{"formula": "Cu2FeS3Tl", "sg": "Pma2", "xc": "DFT (r2SCAN)", "formation energy from the elements [eV atom⁻¹]": -0.4}